DFT (r2SCAN) run on orthorhombic Sr2CrO3 [Immm] (remark: doubtful) finished: highest spin moment of any atom = 3.500 μB
PET-OMat-S (machine-learned potential) run on Ce4CuPt3In2 [Amm2] finished: Voigt–Reuss–Hill shear modulus = 33.66 GPa, Young's modulus (Voigt–Reuss–Hill average) = 89.14 GPa, highest Γ-point phonon frequency of the simulation cell = 161.2 1/cm, mixing energy relative to Ce2Pt2In and Ce2Cu2In in the P4/mbm structure = -16.77 meV per atom, Hill-averaged Poisson ratio = 0.324, isotropic aggregate VP = 3.541 km s⁻¹